Calculated properties

Q: What does r2SCAN+rVV10 give for the reaction Sc(NMe3)2* + 3 F* → Sc vacancy + ScF3(NMe3)2(g) at a top Sc atom (originally bonded to 5 F) on ScF3(100) at its fivefold site (1.62 nm² cell) (remark: not checked against measurements; a state may be metastable; includes a rearrangement of the surface; the vacancy's form may be peculiar to r2SCAN+rVV10)?
A: The E_des of the etch product is 3.88 eV.

Task: estimate the RPBE-D3//r2SCAN+rVV10 result for XeF₂/hydroxylated β-Ga₂O₃(010) with terminal and bridging OH coverages of 5.8 and 5.8 nm⁻² respectively (coverage 0.73 per nm², reacted: split into Xe (unbound) and 2 × F (on Ga), 2 Xe-F bonds opened) (remark: not checked against measurements; other products may be lower).
Answer: reactive chemisorption energy, gas-phase reference (negative = exothermic) -1.11 eV

Q: What does PBEsol on r2SCAN geometries give for rhenium in an interstitial position (Reᵢ) in TiN (#225) (remark: not checked against measurements)?
A: The E_sol(Re) vs. bulk Re is 11.08 eV.

Task: estimate the r2SCAN+rVV10 result for the ligand transfer Cl* + Zn(C2H5)2 → C2H5* + ZnCl(C2H5), which hands C2H5 to a top Cu atom (originally bonded to 3 Cl) on (110)-oriented CuCl surface (1.60 nm² cell) (remark: the saddle may be that of another motion; the whole slab distorted, so it may not be the real surface).
Answer: zero-point energy correction to the activation barrier, relative to the adsorbed state -0.01 eV and ΔZPE‡ (separated reactants → TS) -0.01 eV

Q: What does RPBE//rev-vdW-DF2 give for NH₂ on the Si/Ti-terminated (0001) surface of Ti₅Si₃ (remark: the same calculation in rev-vdW-DF2 missed its lab check; the program warned about an electronic state)?
A: The formation energy relative to NH₃(g) and H₂(g) is -0.96 eV.

Q: What does HSE06 on r2SCAN geometries give for a Zn atom (neighbours O at 1.91, 2.01 and 2.06 Å; H at 1.63 Å; nearest metal Zn at 2.78 Å; 1.63 Å from the defect) at an O vacancy holding one H (charge 0; as H on metal; the missing O was bonded to 1 In and 2 Zn; nearest metals Zn at 1.7 Å, Zn at 2.0 Å, In at 2.3 Å, Zn at 3.0 Å and Zn at 3.1 Å) in non-crystalline In–Ga–Zn oxide with [In]:[Ga]:[Zn] = 1:1:2 (remark: not checked against measurements; a learned potential made the glass; the isotropic part lacks core polarization; this form is never the stable one in HSE06)?
A: The contact hyperfine coupling to the Zn-67 nucleus is 14.5 MHz, the ⁶⁷Zn hyperfine tensor eigenvalue closest to zero is 13.5 MHz, the intermediate-magnitude principal component of the zinc-67 hyperfine interaction is 13.6 MHz and the largest-magnitude ⁶⁷Zn A-tensor principal component is 16.4 MHz.

Q: What does r2SCAN with semicore states give for an O atom (bonded to 2 In and 1 Ga at 1.83 to 2.16 Å) in a-InGaO (In:Ga = 1:1) (defect-free, quenched sample 8) (remark: such values missed their lab check; a learned potential made the glass)?
A: The NQCC C_Q for ¹⁷O is 4.50 MHz.

Task: estimate the HSE06 ΔSCF on r2SCAN+rVV10 geometries result for an N atom (in C16H41HfN4; bonded to H, 2 C and Hf) of reacted Hf(NEt2)4 (turned into C16H41HfN4 (with H from the slab, on O)) on amorphous Al2O3 with 7.2 OH per nm² (coverage 0.45 per nm²) (remark: not checked against measurements; one small patch, and a learned potential made the glass; the surface is metastable, as it has a lower form; other products may be lower).
Answer: nitrogen 1s core-electron binding-energy shift relative to N bonded to 2 C and Hf in gaseous Hf(NEt2)4 1.69 eV

Q: What does transition-state theory with Eckart tunneling on ωB97M-V//ωB97X-D3(BJ) give for the gas-phase reaction between MoO₂Cl₂ and HBr yielding the addition product MoO(OH)BrCl₂ (remark: not checked against measurements; may be far slower at low pressure)?
A: The base-10 logarithm of the limiting high-pressure rate constant k∞ in cm³ molecule⁻¹ s⁻¹ at 100 °C is -22.3, the base-10 logarithm of the limiting high-pressure rate constant k∞ in cm³ molecule⁻¹ s⁻¹ at 200 °C is -20.4, the base-10 logarithm of the limiting high-pressure rate constant k∞ in cm³ molecule⁻¹ s⁻¹ at 300 °C is -19.2 and the base-10 logarithm of the limiting high-pressure rate constant k∞ in cm³ molecule⁻¹ s⁻¹ at 400 °C is -18.3.

Q: What does r2SCAN+rVV10//rev-vdW-DF2 give for the reaction CH3OH* → CH2OH* + H* on Mo(321) precovered with 3.0 (CH3)3CN per nm² (1.67 nm² cell) (remark: the same calculation in rev-vdW-DF2 missed its lab check on clean surfaces' barriers; the layer has a lower arrangement that the search missed; the layer rearranges into a higher form than its reference, and a lower one may exist; the search may have missed a lower arrangement of the layer; the clean surface's cell may differ in width)?
A: The transition-state destabilisation relative to the clean surface, both energies referenced to the gas (positive = less stable) is 0.37 eV.

Q: What does HSE06 give for a magnesium–germanium defect pair (Mg(Si)–Ge(Si)) in α-quartz SiO₂ (#154) (charge -1, spin 1/2, about C1 symmetry, nucleus: O with 2 Si at 1.61 to 1.63 Å, 5.01 Å from the atom with the most spin) (remark: HSE06, which gave the structure, may spread the hole too far)?
A: The ¹⁷O HFC principal value Aii (lowest in magnitude) is 4.25 MHz, the oxygen-17 hyperfine interaction tensor eigenvalue with the middle absolute value is 4.31 MHz, the oxygen-17 hyperfine interaction tensor eigenvalue farthest from zero is -10.6 MHz and the core-polarization contribution to the ¹⁷O isotropic hyperfine coupling constant is 4.03 MHz.

Q: What does r2SCAN+rVV10 give for AlN(0001) with 4.0 × 10¹⁴ HCl/cm² adsorbed on an initial termination of 75% Al–NH₂ and 25% Al–NH₃ (1.00 nm² cell) (remark: the polar slab has an unscreened field)?
A: The mean Bader charge (added Cl held by hydrogen bonds alone) is -0.78 e.

Q: What does RPBE//rev-vdW-DF2 give for the N₂H₄* → 2 NH₂* step on Ir(211) bearing an adlayer of 9.1 NH/nm² (1.09 nm² cell) (remark: not checked against measurements; the layer rearranges into a higher form than its reference, and a lower one may exist)?
A: The reaction energy at infinite separation of the adsorbed species is -0.82 eV.

Task: estimate the r2SCAN+rVV10 result for a free-standing (001) film of 6 cation layers cut from tetragonal (P42/nmc) HfO2 (indexed on a 3.6 × 3.6 × 5.2 Å cell, at -3% biaxial strain, bare) (remark: not checked against measurements; it may have no barrier to the lower form; only metastable).
Answer: γ_surf (mean of both faces, relative to the equally strained crystal) 1.7 J m-2, ΔE vs. unstrained bulk m-phase (P21/c) 670.0 meV per cation, E_rel with respect to the lowest minimum located for this film 14 meV per cation and magnitude of the vacuum-level step across the film 0.00 eV

Q: What does HSE06 give for substitutional rhodium on the zirconium site (Rh(Zr)) in baddeleyite (ZrO₂) (remark: this charge state isn't settled)?
A: The nearest-neighbor Rh-O distance (charge state -5) is 1.95 Å and the displacement of Rh from the lattice site in charge state -5 is 1.35 Å.

Task: estimate the r2SCAN result for ZnS in the cubic F-43m structure with 3.12% of the S atoms replaced by I (8.0×10²⁰ cm⁻³) (periodic array of neutral dopants, at the undoped r2SCAN lattice, no spin-orbit coupling) (remark: not checked against measurements).
Answer: free-electron count per dopant 1

Task: estimate the PBEsol result for a single C adatom on Nb(100) (remark: the same calculation in r2SCAN+rVV10 missed its lab check on barriers).
Answer: Ed (hopping, easiest direction) 1.941 eV

Q: What does r2SCAN+rVV10 give for the reaction Ga(DME)* + 3 F* → Ga vacancy + GaF3(DME)(g) (DME = 1,2-dimethoxyethane) at a top Ga atom (originally bonded to 5 F) on GaF3(01-12) at its fivefold site (2.01 nm² cell) (remark: not checked against measurements)?
A: The E_des of the etch product is 5.29 eV.

Task: estimate the rev-vdW-DF2 on r2SCAN+rVV10 geometries result for one Cr atom on free-standing pristine monolayer 1H-WSe₂, at 4% biaxial tension (remark: not checked against measurements; the top is a crossing of two electronic states).
Answer: energy barrier for passing through the monolayer from the landing site 0.37 eV and out-of-plane migration barrier through the layer, starting at the deepest site 1.21 eV

Task: estimate the r2SCAN result for an O atom (bonded to 3 Ga; 2.88 Å from the defect) at an O vacancy (charge 0; the missing O was bonded to 1 Ga and 3 Zn; nearest metals Ga at 1.4 Å, Zn at 2.0 Å, Zn at 2.4 Å, Zn at 2.5 Å and Ga at 3.4 Å) in a-GaZnO (Ga:Zn = 1:2) (remark: such values missed their lab check; a learned potential made the glass; includes a lasting rearrangement of the glass).
Answer: NQCC C_Q for ¹⁷O 5.44 MHz and EFG asymmetry parameter η 0.26

Task: estimate the r2SCAN result for a Zn atom (bonded to 5 O; 3.50 Å from the defect) at an O vacancy holding one H (charge -1; as H on metal; the missing O was bonded to 3 In; nearest metals In at 1.4 Å, In at 2.2 Å, In at 2.6 Å, In at 3.6 Å and Ga at 3.8 Å) in amorphous In-Ga-Zn oxide (In:Ga:Zn = 4:1:1) (remark: such values missed their lab check; a learned potential made the glass; metals trap two of the electrons, and in HSE06 such forms are almost never as stable as charge +1; includes a lasting rearrangement of the glass).
Answer: C_Q(⁶⁷Zn) 14.6 MHz and EFG asymmetry parameter η 0.38

Q: What does LDA on r2SCAN+rVV10 geometries give for a ferroelectric Pca2_1 Hf₀.₅Zr₀.₅O₂(001) film sandwiched between Ti-terminated TiN(111) electrodes under short-circuit conditions (8 cation planes thick, ordered alloy, rock-salt TiN strained to fit the film, abrupt single-domain model, polarization counted from cubic fluorite, with Zr in place of all the outermost cations at its top interface, polarized toward the top interface) (remark: not checked against measurements; a band edge may be pinned at the Fermi level)?
A: The electric field across the film thickness (negative when opposing the polarisation) is -2.1 MV/cm.

Q: What does LAK on r2SCAN geometries give for an O atom (bonded to 4 Zn; 3.37 Å from the defect) at an O vacancy (charge +2; the missing O was bonded to 4 Zn; nearest metals Zn at 2.1 Å, Zn at 2.4 Å, Zn at 2.5 Å, Zn at 2.5 Å and Zn at 3.0 Å) in a-GaZnO (Ga:Zn = 1:5) (remark: such values missed their lab check; a learned potential made the glass)?
A: The NQCC C_Q for ¹⁷O is 1.46 MHz.

Task: estimate the HSE06 result for an aluminum–aluminum defect pair (Al(C)–Al(C)) in cubic diamond (C) (in its lowest form at each charge) (remark: the pair may not be bound).
Answer: formation enthalpy change ΔHf of the defect (q = -1, EF = E_VBM) at -1.5% hydrostatic volumetric strain 791 meV, formation enthalpy change ΔHf of the defect (q = -1, EF = E_VBM) at +1.5% hydrostatic volumetric strain -780 meV, formation energy relative to the unstrained crystal at -2% biaxial strain in the (001) plane, most stable orientation, defect charge -1, Fermi energy at the valence band edge 1484 meV, formation energy relative to the unstrained crystal at +2% biaxial strain in the (001) plane, most stable orientation, defect charge -1, Fermi energy at the valence band edge -2223 meV, formation enthalpy change of the defect in charge state -1 with uniaxial loading along [110] to -1% strain, preferred orientation, Fermi energy at the valence-band edge 239 meV and formation enthalpy change of the defect in charge state -1 with uniaxial loading along [110] to +1% strain, preferred orientation, Fermi energy at the valence-band edge -571 meV

Task: estimate the RPBE//rev-vdW-DF2 result for SiHCl2 adsorbed on Si-terminated tetragonal WSi2(112) precovered with 14.5 O per nm² (1.24 nm² cell) (remark: the same calculation in rev-vdW-DF2 missed its lab check on clean surfaces; the surface itself rearranges; the layer rearranges into a higher form than its reference, and a lower one may exist; an adsorbed state may be short-lived; the layer has a lower arrangement that the search missed; may include a further rebuilding of the surface).
Answer: E_f [HCl(g)/SiH₄(g)/H₂(g) reference] 0.22 eV and shift in adsorption energy vs. the clean surface (positive if weaker) 2.17 eV

Q: What does r2SCAN on HSE06 geometries give for a sodium–boron defect pair (Na(Mg)–B(Mg)) in rock-salt MgO (charge +1, spin 1/2, about C1 symmetry)?
A: The combined contribution of all boron atoms to the net spin magnetisation is 0.00 electrons, the combined contribution of all magnesium atoms to the net spin magnetisation is -0.01 electrons, the combined contribution of all sodium atoms to the net spin magnetisation is 0.00 electrons and the combined contribution of all oxygen atoms to the net spin magnetisation is 1.01 electrons.

Q: What does HSE06 on r2SCAN geometries give for decohesion between adjacent (100) planes in SiC (#216) (cut between atomic planes 1.09 Å apart, with Si outermost on one side and C on the other) (remark: not checked against measurements; may depend on the slab's thickness)?
A: The ideal work of separation to form two surfaces relaxed with (1×1) periodicity is 10.36 J m-2.

Q: What does r2SCAN + T-matrix and Boltzmann transport give for boron in an interstitial position (Bᵢ) in ZnInGaO₄ (#160) (ordered model, charge +3, no free-carrier scattering, 1e20 defects/cm³, averaged over directions) (remark: this method missed its lab check on dopants that give free carriers; the defect's scattering is probably a little low; the real, disordered material conducts heat much less well)?
A: The LTC at 300 K with a 20 nm boundary MFP is 4.19 W m-1 K-1, the LTC at 300 K with a 100 nm boundary MFP is 6.17 W m-1 K-1 and the LTC at 300 K with a 1000 nm boundary MFP is 9.36 W m-1 K-1.

Q: What does r2SCAN + harmonic transition-state theory give for interstitial boron (Bᵢ) diffusion in TiAlN₂ (#141) (on the way B takes a site of N and pushes that atom out, in the fastest direction, within the (001) plane) (remark: not checked against measurements; most of the impurity would be trapped at vacancies, so a measured diffusivity would be lower)?
A: The log₁₀[D(100 °C)/(m² s⁻¹)] is -16.0, the log₁₀[D(400 °C)/(m² s⁻¹)] is -12.1, the log₁₀[D(800 °C)/(m² s⁻¹)] is -10.1, the apparent activation energy of the diffusion coefficient at 400 °C is 0.67 eV and the log10 D0 (D0 in m²/s, T = 400 °C) is -7.1.

Task: estimate the LAK on r2SCAN geometries result for the F-43m InAs host with hafnium incorporated at 3.12% of the indium lattice positions (5.6×10²⁰ cm⁻³) (periodic array of neutral dopants, at the undoped r2SCAN+rVV10 lattice, no spin-orbit coupling) (remark: not checked against measurements; one dopant per cell can't show mixed charge states; dopant states pin the Fermi level, so the carrier count is an estimate).
Answer: free-electron count per dopant 0.27

Q: What does HSE06 give for a Si atom (bonded to 4 O at 1.60 to 1.75 Å; 2.5 Å from the defect's centre; 4.6 Å into the amorphous SiO2 from the interface at the Si face (0001) of 4H-SiC) at an O vacancy (charge +2; 5.4 Å into the amorphous SiO2 from the interface at the C face (000-1) of 4H-SiC) in a stack of nitrided SiO2 on the polar faces of 4H-SiC (remark: one small model of the interface; not converged with the cell's size)?
A: The q_IAO(Si) in the ground state is 1.85 e.

Q: What does rev-vdW-DF2 + harmonic transition-state theory give for outward N diffusion at Ru(10-10) (the most weakly bound atom of an adsorbed layer of 4.3 N atoms/nm² (3 per cell), with the others left on the surface, from its most stable site up to 2.15 Å deep to that on the surface) (remark: not checked against measurements)?
A: The log₁₀[k(200 °C)/s⁻¹] is 12.3, the log₁₀[k(300 °C)/s⁻¹] is 12.4 and the log₁₀[k(400 °C)/s⁻¹] is 12.5.